First-principles data

Formula	Space group	Functional	Theoretical band gap [eV]
Nb2Pt2Ag5Pd3	#8	GGA-PBEsol	0.0